non-crystalline In–Ga–Zn oxide with [In]:[Ga]:[Zn] = 3:1:1, O atom (bonded to 2 In, 1 Ga and 1 Zn; 2.74 Å from the defect) at interstitial H (charge -1; as a hydroxyl; nearest metals Ga at 2.5 Å, In at 2.6 Å, In at 2.7 Å, Zn at 2.8 Å and In at 2.8 Å); HSE06 on r2SCAN geometries (remark: such values missed their lab check; a learned potential made the glass; it may ionize in a larger cell; metals trap two of the electrons, and in HSE06 such forms are almost never as stable as charge +1); ¹⁷O quadrupole coupling constant (C_Q): -2.55 MHz
non-crystalline In–Ga–Zn oxide with [In]:[Ga]:[Zn] = 2:3:1, O atom (bonded to 2 Ga and 1 Zn; 2.65 Å from the defect) at an O vacancy (charge +2; the missing O was bonded to 1 In and 2 Ga; nearest metals Ga at 1.9 Å, In at 2.0 Å, Ga at 2.2 Å, In at 2.9 Å and Ga at 3.6 Å); LAK on r2SCAN geometries (remark: such values missed their lab check; a learned potential made the glass; includes a lasting rearrangement of the glass); ¹⁷O quadrupole coupling constant (C_Q): 5.41 MHz
amorphous Ga-Zn oxide (Ga:Zn = 1:2), O atom (of a hydroxyl; neighbours Zn at 2.08 Å (which has 4 O), Zn at 2.21 Å (3 O), Zn at 2.24 Å (5 O); H at 0.969 Å; 0.97 Å from the defect) at interstitial H (charge -1; as a hydroxyl; nearest metals Zn at 2.3 Å, Zn at 2.4 Å, Zn at 2.6 Å, Zn at 2.7 Å and Ga at 3.0 Å); LAK on r2SCAN geometries (remark: such values missed their lab check; a learned potential made the glass; metals trap two of the electrons, and in HSE06 such forms are almost never as stable as charge +1; includes a lasting rearrangement of the glass); ¹⁷O quadrupole coupling constant (C_Q): -6.93 MHz; quadrupole asymmetry parameter η: 0.18
a-Ga-Zn-O (cation ratio Ga:Zn = 5:1), O atom (bonded to 3 Ga at 1.84 to 2.05 Å), no defects, quench #8; HSE06 on r2SCAN geometries (remark: such values missed their lab check; a learned potential made the glass); ¹⁷O quadrupole coupling constant (C_Q): 5.37 MHz
a-Ga-Zn-O (cation ratio Ga:Zn = 1:1), O atom (bonded to 1 Ga and 2 Zn at 1.82 to 1.91 Å) (the lower in coupling of 2 such), no defects, quench #7; r²SCAN (remark: such values missed their lab check; a learned potential made the glass; the sign means little, as η is near 1); ¹⁷O quadrupole coupling constant (C_Q): -5.12 MHz; quadrupole asymmetry parameter η: 0.92
amorphous InGaZnO4, O atom (bonded to 2 In and 2 Zn; 2.59 Å from the defect) at an O vacancy holding one H (charge -1; as H on metal; the missing O was bonded to 1 In, 1 Ga and 1 Zn; nearest metals Ga at 1.7 Å, Zn at 1.7 Å, In at 2.4 Å, Ga at 2.6 Å and In at 2.9 Å); HSE06 on r2SCAN geometries (remark: such values missed their lab check; a learned potential made the glass; it may ionize in a larger cell; metals trap two of the electrons, and in HSE06 such forms are almost never as stable as charge +1); ¹⁷O quadrupole coupling constant (C_Q): 1.35 MHz
non-crystalline In–Ga–Zn oxide with [In]:[Ga]:[Zn] = 3:2:1, O atom (bonded to 2 Ga and 1 Zn; 3.22 Å from the defect) at an O vacancy (charge 0; the missing O was bonded to 1 In, 1 Ga and 1 Zn; nearest metals Zn at 1.5 Å, Ga at 1.7 Å, In at 2.5 Å, In at 3.1 Å and Ga at 3.4 Å); r²SCAN (remark: such values missed their lab check; a learned potential made the glass); ¹⁷O quadrupole coupling constant (C_Q): 4.14 MHz; quadrupole asymmetry parameter η: 0.68
a-Ga-Zn-O (cation ratio Ga:Zn = 1:5), O atom (bonded to 4 Zn; 2.95 Å from the defect) at an O vacancy with one H 2.1 Å away (charge -1; as H on metal; the missing O was bonded to 1 Ga and 2 Zn; the metals nearest to the vacant site are Ga at 1.4 Å, Zn at 1.7 Å, Zn at 1.7 Å, Zn at 2.9 Å and Ga at 3.2 Å); HSE06 on r2SCAN geometries (remark: such values missed their lab check; a learned potential made the glass; metals trap two of the electrons, and in HSE06 such forms are almost never as stable as charge +1); ¹⁷O quadrupole coupling constant (C_Q): 3.12 MHz
amorphous Ga₂O₃, O atom (bonded to 3 Ga; 2.94 Å from the defect) at interstitial H (charge -1; as a hydroxyl; nearest metals Ga at 2.5 Å, Ga at 2.5 Å, Ga at 2.7 Å, Ga at 2.9 Å and Ga at 3.1 Å); HSE06 on r2SCAN geometries (remark: such values missed their lab check; a learned potential made the glass; metals trap two of the electrons); ¹⁷O quadrupole coupling constant (C_Q): 6.46 MHz
non-crystalline In–Ga–Zn oxide with [In]:[Ga]:[Zn] = 1:3:6, O atom (neighbours Zn at 1.87 Å (which has 4 O), Zn at 1.97 Å (4 O), Zn at 2.03 Å (4 O), In at 2.23 Å (5 O); 3.72 Å from the defect) at an O vacancy (charge +2; the missing O was bonded to 1 In and 3 Zn; nearest metals Zn at 2.0 Å, Zn at 2.0 Å, In at 2.4 Å, Zn at 2.5 Å and Zn at 2.9 Å); HSE06 on r2SCAN geometries (remark: such values missed their lab check; a learned potential made the glass); ¹⁷O quadrupole coupling constant (C_Q): 2.25 MHz; quadrupole asymmetry parameter η: 0.84
a-In-Ga-O (cation ratio In:Ga = 3:1), O atom (neighbours In at 2.17 Å (which has 5 O), In at 2.27 Å (5 O), In at 2.28 Å (6 O), In at 2.39 Å (5 O); 2.44 Å from the defect) at interstitial H (charge -1; as H on metal; nearest metals In at 1.8 Å, In at 2.1 Å, In at 2.8 Å, In at 2.9 Å and In at 3.5 Å); HSE06 on r2SCAN geometries (remark: such values missed their lab check; a learned potential made the glass; usually not the lowest form at this charge); ¹⁷O quadrupole coupling constant (C_Q): 2.52 MHz; quadrupole asymmetry parameter η: 0.78
non-crystalline In–Ga–Zn oxide with [In]:[Ga]:[Zn] = 2:1:2, O atom (bonded to 2 In and 1 Zn; 3.15 Å from the defect) at interstitial H (charge -1; as a hydroxyl; nearest metals Zn at 2.5 Å, In at 2.7 Å, In at 2.8 Å, In at 3.0 Å and Zn at 3.1 Å); LAK on r2SCAN geometries (remark: such values missed their lab check; a learned potential made the glass; metals trap two of the electrons, and in HSE06 such forms are almost never as stable as charge +1; includes a lasting rearrangement of the glass); ¹⁷O quadrupole coupling constant (C_Q): 3.91 MHz
non-crystalline In–Ga–Zn oxide with [In]:[Ga]:[Zn] = 1:4:1, O atom (bonded to 3 Ga and 1 Zn; 2.94 Å from the defect) at an O vacancy holding one H (charge -1; as H on metal; the missing O was bonded to 2 Ga and 1 Zn; nearest metals Ga at 1.5 Å, Ga at 1.5 Å, Zn at 2.1 Å, Zn at 3.5 Å and Zn at 3.6 Å); HSE06 on r2SCAN geometries (remark: such values missed their lab check; a learned potential made the glass; metals trap two of the electrons, and in HSE06 such forms are almost never as stable as charge +1); ¹⁷O quadrupole coupling constant (C_Q): -2.38 MHz
a-In-Ga-O (cation ratio In:Ga = 2:1), O atom (bonded to 3 In and 1 Ga; 3.25 Å from the defect) at an O vacancy (charge +2; the missing O was bonded to 3 In; nearest metals In at 1.8 Å, In at 2.1 Å, In at 2.5 Å, In at 3.3 Å and Ga at 3.3 Å); r²SCAN (remark: such values missed their lab check; a learned potential made the glass; includes a lasting rearrangement of the glass); ¹⁷O quadrupole coupling constant (C_Q): -1.80 MHz; quadrupole asymmetry parameter η: 0.48
non-crystalline In–Ga–Zn oxide with [In]:[Ga]:[Zn] = 2:1:3, O atom (bonded to 4 Zn; 3.22 Å from the defect) at interstitial H (charge -1; as H on metal; nearest metals Zn at 1.7 Å, Zn at 1.9 Å, Zn at 2.5 Å, Zn at 2.8 Å and Zn at 3.1 Å); r²SCAN (remark: such values missed their lab check; a learned potential made the glass; usually not the lowest form at this charge; includes a lasting rearrangement of the glass); ¹⁷O quadrupole coupling constant (C_Q): 3.02 MHz; quadrupole asymmetry parameter η: 0.45
amorphous In-Ga-Zn oxide (In:Ga:Zn = 10:1:1), O atom (bonded to 2 In, 1 Ga and 1 Zn at 1.89 to 2.42 Å), defect-free, quenched sample 6; HSE06 on r2SCAN geometries (remark: such values missed their lab check; a learned potential made the glass); ¹⁷O quadrupole coupling constant (C_Q): 4.20 MHz
a-In-Zn-O (cation ratio In:Zn = 1:2), O atom (neighbours Zn at 1.98 Å (which has 4 O), In at 2.12 Å (5 O), In at 2.21 Å (4 O); 3.75 Å from the defect) at an O vacancy holding one H (charge -1; as H on metal; the missing O was bonded to 3 In and 1 Zn; nearest metals In at 2.2 Å, In at 2.2 Å, Zn at 2.3 Å, In at 2.3 Å and In at 3.1 Å); HSE06 on r2SCAN geometries (remark: such values missed their lab check; a learned potential made the glass; it may ionize in a larger cell; metals trap two of the electrons, and in HSE06 such forms are almost never as stable as charge +1; the sign means little, as η is near 1); ¹⁷O quadrupole coupling constant (C_Q): 4.44 MHz; quadrupole asymmetry parameter η: 0.91
a-In-Ga-O (cation ratio In:Ga = 1:2), O atom (bonded to 2 In and 1 Ga at 1.83 to 2.15 Å), no defects, quench #5; HSE06 on r2SCAN geometries (remark: such values missed their lab check; a learned potential made the glass); ¹⁷O quadrupole coupling constant (C_Q): 4.87 MHz
non-crystalline In–Ga–Zn oxide with [In]:[Ga]:[Zn] = 1:1:2, O atom (bonded to 2 Ga and 1 Zn; 3.21 Å from the defect) at interstitial H (charge -1; as H on metal; nearest metals Ga at 1.7 Å, Zn at 1.8 Å, Zn at 2.3 Å, Ga at 2.4 Å and Ga at 3.5 Å); r²SCAN (remark: such values missed their lab check; a learned potential made the glass; usually not the lowest form at this charge); ¹⁷O quadrupole coupling constant (C_Q): 5.44 MHz; quadrupole asymmetry parameter η: 0.18
non-crystalline In–Ga–Zn oxide with [In]:[Ga]:[Zn] = 4:1:1, O atom (bonded to 3 In and 1 Ga at 1.87 to 2.41 Å), no defects, quench #6; r²SCAN (remark: such values missed their lab check; a learned potential made the glass); ¹⁷O quadrupole coupling constant (C_Q): 3.35 MHz; quadrupole asymmetry parameter η: 0.36
amorphous Ga-Zn oxide (Ga:Zn = 2:1), O atom (bonded to 2 Ga and 1 Zn at 1.83 to 1.95 Å) (the lower in coupling of 2 such), defect-free, quenched sample 5; r²SCAN (remark: such values missed their lab check; a learned potential made the glass); ¹⁷O quadrupole coupling constant (C_Q): -4.35 MHz; quadrupole asymmetry parameter η: 0.81
non-crystalline In–Ga–Zn oxide with [In]:[Ga]:[Zn] = 5:1:6, O atom (bonded to 4 In; 2.54 Å from the defect) at an O vacancy holding two H (charge +2; as one H on metal and a hydroxyl; the missing O was bonded to 1 In and 2 Zn; nearest metals Zn at 1.9 Å, Zn at 2.0 Å, In at 2.2 Å, Zn at 2.7 Å and Zn at 3.1 Å); HSE06 on r2SCAN geometries (remark: such values missed their lab check; a learned potential made the glass); ¹⁷O quadrupole coupling constant (C_Q): -2.10 MHz
a-In-Ga-O (cation ratio In:Ga = 1:5), O atom (bonded to 1 In and 2 Ga at 1.85 to 2.02 Å), no defects, quench #8; HSE06 on r2SCAN geometries (remark: such values missed their lab check; a learned potential made the glass); ¹⁷O quadrupole coupling constant (C_Q): 5.63 MHz
amorphous In-Zn oxide (In:Zn = 5:1), O atom (bonded to 3 In and 1 Zn; 2.63 Å from the defect) at interstitial H (charge +1; as a hydroxyl; nearest metals Zn at 2.3 Å, In at 2.4 Å, In at 2.4 Å, In at 2.6 Å and In at 3.7 Å); r²SCAN (remark: such values missed their lab check; a learned potential made the glass); ¹⁷O quadrupole coupling constant (C_Q): 2.78 MHz; quadrupole asymmetry parameter η: 0.70
a-In-Zn-O (cation ratio In:Zn = 2:1), O atom (bonded to 2 In and 1 Zn at 1.98 to 2.12 Å), no defects, quench #8; HSE06 on r2SCAN geometries (remark: such values missed their lab check; a learned potential made the glass); ¹⁷O quadrupole coupling constant (C_Q): 4.72 MHz
amorphous In₂O₃, O atom (bonded to 3 In; 2.20 Å from the defect) at interstitial H (charge -1; as a hydroxyl; nearest metals In at 2.7 Å, In at 2.8 Å, In at 2.9 Å, In at 3.2 Å and In at 3.7 Å); LAK on r2SCAN geometries (remark: such values missed their lab check; a learned potential made the glass; metals trap two of the electrons, and in HSE06 such forms are almost never as stable as charge +1); ¹⁷O quadrupole coupling constant (C_Q): 4.23 MHz
non-crystalline In–Ga–Zn oxide with [In]:[Ga]:[Zn] = 1:1:4, O atom (bonded to 2 In and 2 Zn; 3.98 Å from the defect) at interstitial H (charge -1; as H on metal; nearest metals Zn at 1.8 Å, Ga at 1.8 Å, Zn at 2.2 Å, Zn at 2.5 Å and Zn at 2.7 Å); r²SCAN (remark: such values missed their lab check; a learned potential made the glass; usually not the lowest form at this charge); ¹⁷O quadrupole coupling constant (C_Q): 2.38 MHz; quadrupole asymmetry parameter η: 0.58
non-crystalline In–Ga–Zn oxide with [In]:[Ga]:[Zn] = 1:2:1, O atom (bonded to 1 In, 1 Ga and 1 Zn; 2.86 Å from the defect) at interstitial H (charge -1; as H on metal; nearest metals Ga at 1.7 Å, In at 2.1 Å, Zn at 3.5 Å, Ga at 3.6 Å and Ga at 3.8 Å); HSE06 on r2SCAN geometries (remark: such values missed their lab check; a learned potential made the glass; usually not the lowest form at this charge; includes a lasting rearrangement of the glass); ¹⁷O quadrupole coupling constant (C_Q): 5.64 MHz
amorphous In-Zn oxide (In:Zn = 1:1), O atom (bonded to 1 In and 3 Zn; 3.98 Å from the defect) at interstitial H (charge +1; as a hydroxyl; nearest metals Zn at 2.5 Å, Zn at 2.5 Å, In at 2.7 Å, In at 3.0 Å and In at 3.0 Å); r²SCAN (remark: such values missed their lab check; a learned potential made the glass); ¹⁷O quadrupole coupling constant (C_Q): -2.51 MHz; quadrupole asymmetry parameter η: 0.14